Calculated properties

Formula	Space group	Case	Functional	Remark	Result
Ge4Lu7O20Tl	Pc	(10-1) surface plane	DFT-r2SCAN	-	specific surface energy 1.0 J m-2
Cu3K3P2	R-3m	-	DFT-r2SCAN	-	calculated density 3.32 g/cm^3; decomposition energy ΔEd (compound minus competing phases) -48 meV/atom; cohesive energy 3.04 eV atom⁻¹
N5Sc4Ta	Immm	(010) surface plane	DFT-r2SCAN	-	ΔE_ads of undissociated H2 at the r²SCAN level -0.09 eV
LiAlTe2	R3	-	r2SCAN+rVV10	-	calculated density 3.41 g/cm^3; decomposition energy ΔEd (compound minus competing phases) 137 meV/atom; cohesive energy 3.28 eV atom⁻¹
AgCuHgSe4Si	I-4	-	DFT-r2SCAN	-	net spin moment 0.0 Bohr magnetons per atom
Ba4Cu5O14Pm2Ta	P4/mbm	-	DFT-r2SCAN	4f moments left out	net spin moment 0.0 Bohr magnetons per atom
Ba2DyO6Ta	I4/m	-	a fit to the RPA's screening (on r2SCAN's bands)	-	inverse screening length 1.39 Å⁻¹
Ca2MgO3	P-3m1	-	DFT-r2SCAN	-	formation energy from the elements -3.1 eV atom⁻¹